First-principles data

Task: estimate the r²SCAN result for Si-doped Σ5 (210)[001] symmetric tilt grain boundary in fcc Ir (Ir-site substitution, solute areal density 6.05 nm⁻²) (remark: the solute changed the boundary's structure).
Answer: nearest-neighbour Si–Ir spacing (minimum) 2.33 angstrom, Si solute Bader net charge 1.56 e and dilation normal to the GB plane relative to the clean GB -0.27 angstrom